Calculated properties

Ba15VP48 (No. 1) by r²SCAN+rVV10 (remark: the magnetic order is undecided) -> highest magnetic moment on any atom 2.42 μB, net magnetization 0.02 T, energy gain of the FM state over the most stable alternative spin configuration 0.0 meV per magnetic atom
La9In4 (No. 87) by r2SCAN (remark: the magnetic order is undecided) -> highest magnetic moment on any atom 0.09 μB, net magnetization 0.02 T, magnitude of the spin polarisation of the Fermi-level density of states 14 %